tetragonal barium molybdate, +1.5% (001) biaxial strain by HSE06 => calculated E$_{g}$ (direct) 5.550 eV; vs experiment: unstrained BaMoO4 (scheelite, I41/a): optical gap = 4.5 eV (powder, ball-milled 5 h at 500 rpm, crystallite size 24 nm, UV-Vis absorption)